VAg2As2 (vanadium silver arsenide) (P-4m2) by r2SCAN+rVV10 -> formation energy 0.1 eV per atom
Al3CrO6 (aluminum chromium oxide) (R-3) by r2SCAN+U -> formation energy -3.1 eV per atom
BaGa3SbO5 (P2_1) by r2SCAN -> formation energy -2.0 eV per atom
niobium dinitride (NbN2) (I4/mmm) by r2SCAN -> formation energy -0.8 eV per atom
Ni2HfO4 (Pnma) by r2SCAN+U -> formation energy -2.2 eV per atom
Ta4SnAs5 (Cm) by r2SCAN+rVV10 -> formation energy -0.5 eV per atom
Ag4WTe4 (P-1) by r2SCAN+rVV10 -> formation energy 0.0 eV per atom
MnFeN2 (manganese iron nitride) (P-4m2) by r2SCAN -> formation energy -0.3 eV per atom
BaNiTiO4 (Fmm2) by r2SCAN+U -> formation energy -2.8 eV per atom
Ga3ZrO6 (Pc) by r2SCAN -> formation energy -2.5 eV per atom
Lu3MgZrN5 (lutetium magnesium zirconium nitride) (P3m1) by r2SCAN -> formation energy -1.8 eV per atom
intermetallic CuBi3 (R-3m) by r2SCAN+rVV10 -> formation energy 0.2 eV per atom